Simulation summary

When Li+P co-substituted AlN in the zinc blende structure (cation site fractions: Li 4.17%, P 4.17%) (stress-free, one quasi-random Al44Li2P2N48 cell) is calculated with r²SCAN (remark: the same calculation in HSE06 missed its lab check), the computed band gap (counting any defect levels) is 1.52 eV.